Calculated properties

orthorhombic PtSiSb in #61, substitutional selenium impurity at the antimony site by DD-RSH-CAM -> (+/0) thermodynamic transition level above the valence band edge 0.16 eV, (+/0) thermodynamic transition level below the conduction band edge 0.00 eV
Y3Au3Bi4 in I-43d, Zr on Y's site, in the growth that favours it most by r2SCAN+rVV10 with HSE06 band edges -> formation energy (charge +1, Fermi level at VBM) 0.51 eV, formation energy (charge 0, Fermi level at VBM) 1.25 eV
monoclinic Si2TeSe3 in #8, (40-1) surface, Se-terminated, with Se beneath, from the bulk band edges by hybrid DFT (HSE06) -> conduction band minimum below the vacuum level 4.09 eV
Zn2P2S6 in C2/m, Cl on S's site, site 8j at 0.25 0.33 0.25 by r2SCAN+rVV10 with HSE06 band edges -> no-phonon line energy for electron trapping by the defect in charge state 0 1.71 eV, E_rel (e⁻ capture at q = 0) 0.93 eV, mean phonon energy ħω for electron capture at q = 0 32 meV, Huang–Rhys factor (lower bound) for electron capture in the 0 charge state 29.2, classical barrier for nonradiative electron capture in the 0 charge state 0.17 eV, luminescence band maximum for radiative capture of an electron by the defect with charge 0 0.79 eV